Crystal  System  Functional  Remark  Result
H-covered Si(001)-(2×1) with unrebonded SB step edges, apart from the reacting sites  reaction H2O(g) → OH* + H* (dissociative adsorption) at two neighbouring atoms of a step's edge (bare Si and bare Si), in-plane supercell area 4.73 nm²  rev-vdW-DF2//r2SCAN+rVV10  not checked against measurements  adsorption energy before reaction (negative if bound) -0.99 eV; reaction energy (from the separated reactants to the product) -2.84 eV
bare Si(001)-2×1 surface  reaction NH3(g) → NH2* + H* (dissociative adsorption; NH2 goes to the Si atom and H to the Ge atom) at the two atoms of one dimer (bare Si and bare Ge), in-plane supercell area 2.36 nm²  HSE06-D3(BJ)//r2SCAN+rVV10  not checked against measurements  adsorption energy before reaction (negative if bound) -1.67 eV; reaction energy (from the separated reactants to the product) -1.85 eV
amorphous Al2O3 with an OH coverage of 7.2 nm⁻²  etch step *Al + *OH + HBr(g) → *Al-Br + H2O(g) (HBr turning OH into H2O), 1.11 nm² slab cell  ωB97M-V//r2SCAN+rVV10  not checked against measurements; one patch of a glass that a learned potential made; the surface is metastable, as it has a lower form  adsorption energy before reaction (negative if bound) -0.44 eV; reaction energy (from the separated reactants to the separated products, at the best site found) -0.50 eV
amorphous SiO2 with an OH coverage of 4.1 nm⁻²  etch step (*O)3Si(OH) + HF(g) → (*O)2SiF(OH) + *OH (HF breaking the Si-O back bond), 1.45 nm² cell, Si site starting with 1.59, 1.61, 1.64 and 1.65 Å bonds to O  rev-vdW-DF2//r2SCAN+rVV10  not checked against measurements; one patch of a glass that a learned potential made; one site of one small amorphous model; the surface is metastable, as it has a lower form  adsorption energy before reaction (negative if bound) -0.70 eV; reaction energy (from the separated reactants to the product) -0.08 eV; reaction energy (from the separated reactants to the product, at the best site found) -1.34 eV
chlorine-passivated germanium (110) surface  reaction SiH4(g) + Cl* → H* + SiH3Cl(g) (exchange with a surface group; the two bonds swap partners) at a surface Ge atom, in-plane supercell area 1.36 nm²  ωB97M-V//r2SCAN+rVV10 with a CCSD(T) cluster correction  not checked against measurements; includes the strain of a crowded layer  adsorption energy before reaction (negative if bound) -0.20 eV; reaction energy (from the separated reactants to the separated products) -0.65 eV; reaction energy (from the separated reactants to the adsorbed products, before desorption) -0.95 eV; desorption energy of the gaseous product 0.30 eV
GaN(10-10), with one NH2 on each top Ga and one H on each top N  reaction N-GaMe2* + H → N-GaMe(CH2)* + H2 (hydrogen abstraction by a radical; following N-H* + GaMe3 → N-GaMe2* + CH4; the grafted Ga is bonded to one N and one NH2 of the surface), 0.99 nm² cell  rev-vdW-DF2//r2SCAN+rVV10  not checked against measurements  adsorption energy before reaction (negative if bound) -0.21 eV; reaction energy (from the separated reactants to the separated products) -0.26 eV; reaction energy (from the separated reactants to the separated products, at the best site found) -0.31 eV; reaction energy (from the separated reactants to the adsorbed products, before desorption) -0.32 eV; desorption energy of the gaseous product 0.05 eV
ZnF2(110) facet  ligand transfer F* + SiCl4 → Cl* + SiFCl3, which hands Cl to a top Zn atom (originally bonded to 5 F), 1.65 nm² slab cell  RPBE//r2SCAN+rVV10  not checked against measurements  adsorption energy before reaction (negative if bound) 0.37 eV; reaction energy (from the separated reactants to the separated products) -0.54 eV; reaction energy (from the separated reactants to the adsorbed products, before desorption) 0.35 eV; desorption energy of the gaseous product -0.89 eV
beta-Si3N4 (0001) surface, 6.0 NH2/nm² + 6.0 NH/nm²  reaction Hf-N-H* + AlMe3 → Hf-N-AlMe2* + CH4 (next cycle's ligand exchange; following N-H* + HfCl4 → N-HfCl3* + HCl and then N-HfCl3* + NH3 → N-HfCl2(NH2)* + HCl and then N-HfCl2(NH2)* + NH3 → N-HfCl(NH2)2* + HCl and then N-HfCl(NH2)2* + NH3 → N-Hf(NH2)3* + HCl; the grafted Hf is bonded to one N and two NH2 of the surface), in-plane supercell area 1.50 nm²  rev-vdW-DF2//r2SCAN+rVV10  not checked against measurements  adsorption energy before reaction (negative if bound) -1.69 eV; reaction energy (from the separated reactants to the separated products) -2.14 eV; reaction energy (from the separated reactants to the separated products, at the best site found) -2.30 eV; reaction energy (from the separated reactants to the adsorbed products, before desorption) -2.28 eV; desorption energy of the gaseous product 0.14 eV
H-covered AlN(000-1)  reaction H(g) + H* → H2(g) (abstraction by a radical) at a surface N atom, H on three top atoms in four, 1.00 nm² cell  rev-vdW-DF2//r2SCAN+rVV10  not checked against measurements  adsorption energy before reaction (negative if bound) -0.12 eV; reaction energy (from the separated reactants to the separated products) -0.08 eV; reaction energy (from the separated reactants to the adsorbed products, before desorption) -0.15 eV; desorption energy of the gaseous product 0.07 eV
clean Si(001)-2×1  reaction PH3(g) → PH2* + H* (dissociative adsorption; PH2 goes to the Si atom and H to the C atom) at the two atoms of one dimer (bare Si and bare C), 2.36 nm² cell  rev-vdW-DF2//r2SCAN+rVV10  not checked against measurements; the adsorbed state is at another site  adsorption energy before reaction (negative if bound) -1.13 eV